Calculated properties

When NaTaSe₂ (sodium tantalum selenide) (P6₃/mmc) is calculated with r2SCAN+rVV10, the volume is 19.9 Å³ per atom. We ran r2SCAN+rVV10 (on a learned potential's structures, which DFT didn't relax again where its forces were small, with any size correction from that potential's own relaxations) on VSb₂I₂ (R3̄m) and found that its migration barrier for I by vacancies along the easiest path is 1.22 eV.